Crystal  Space group  System  Functional  Remark  Result  expt.
Ge2SiN4  Cc  -  PBEsol  -  calculated electronic band gap 2.6 eV  -
Ca2BiNbO6  I4/m  -  HSE06@PBE  -  calculated smallest valence-to-conduction band gap at the same k-point 3.319 eV  -
Zn2Hg2As2BrCl  P3m1  in the Hg2Zn2P2BrCl lattice  PBEsol  -  D(E) averaged from about 0.2 eV below to about 0.2 eV above E_F 0.141 states/eV per atom  -
NbCuO3  C2/m  -  PBE  -  cell volume per atom 16 Å^3/atom  -
Pb3Ag  I4/mmm  -  PBEsol  -  D(E) averaged from about 0.2 eV below to about 0.2 eV above E_F 0.420 states/eV per atom; ⟨v_F⟩ 9.978 10⁵ m/s  -
SnHfO4  I4_1/a  at 8 GPa  r²SCAN  -  lattice parameter a 5.012 Å; lattice parameter c 10.36 Å; theoretical density 9.221 g/cc; average nearest-neighbor distance 1.995 Å; minimum Sn–neighbor distance d_min 1.973 Å  -
CuPr2S4  I4/mmm  -  SevenNet-0 (machine-learned potential)  -  elastic stiffness coefficient c44 17.06 GPa; Hill-averaged Poisson ratio 0.375; v_L (polycrystal) 4.913 km s⁻¹; shear sound speed (polycrystalline) 2.197 km s⁻¹; Debye temperature from elastic wave velocities 265.2 K  -
VCoNiSi6  I4mm  -  SevenNet-l3i5 (machine-learned potential)  -  Voigt–Reuss–Hill shear modulus 36.97 GPa; polycrystalline Young's modulus (Hill) 103.3 GPa; elastic stiffness coefficient c11 188.7 GPa; elastic stiffness coefficient c12 160.4 GPa; elastic stiffness coefficient c13 154.6 GPa; elastic stiffness coefficient c33 189.1 GPa  -
MoZrN2  P-3m1  +1.5% (0001) biaxial strain  PBE  doubtful  D(E) averaged from about 0.2 eV below to about 0.2 eV above E_F 0.381 states/eV per atom  -
Fe4Se3F5  Cmcm  -  PBEsol  not the ground state  cell volume per atom 16 Å^3/atom  -
Nb2Mo2SSe7  P3m1  -1% biaxial strain in the (0001) plane  GFN1-xTB (tight binding)  -  D(E) averaged from about 0.4 eV below to about 0.4 eV above E_F 0.525 states/eV per atom; strain energy E_s 1.518 meV per atom; mean in-plane normal stress in the tension-positive convention -1.423 GPa  -
beta-silicon nitride  -  +2.4% strain applied along the [11-20] axis  PBE  -  calculated electronic band gap 4.3 eV  unstrained Si3N4 (amorphous): band gap = 5.0 eV (298 K)
Cd5Mg3O8  P3m1  -  mBJ  -  calculated electronic band gap 1.6 eV  -
SnS2  -  sheet, -0.8% uniaxial strain along a shortest lattice vector  HSE06@PBE  -  calculated smallest valence-to-conduction band gap at the same k-point 2.631 eV  -
cupric oxide  P4_2/mmc  -  PBEsol  -  lattice parameter a 2.895 Å; lattice parameter c 5.090 Å; theoretical density 6.192 g/cc; average nearest-neighbor distance 1.927 Å  CuO (C2/c): density = 6.43 g/cm³ (specific gravity)
Co2Mo  Fd-3m  -  PET-OMat-S (machine-learned potential)  -  Voigt–Reuss–Hill shear modulus 125.0 GPa; polycrystalline Young's modulus (Hill) 310.2 GPa; elastic stiffness coefficient c11 363.8 GPa; elastic stiffness coefficient c12 117.2 GPa; elastic stiffness coefficient c44 126.2 GPa  -